First-principles data

Calculations on monoclinic Sn(SO$_{4}$)$_{2}$ (tin(IV) sulfate) (P2$_{1}$/c) with r2SCAN yield a volume of 13.2 Å³ per atom. Calculations on Ag14InAl (Amm2) with r2SCAN yield a volume of 17.4 Å³ per atom. With r2SCAN, we obtain for monoclinic Li$_{3}$LaNp$_{2}$S$_{6}$ (C2/m) a volume of 22.2 Å³ per atom. Calculations on Tl6SeO12 (R-3) with r2SCAN yield a volume of 13.3 Å³ per atom.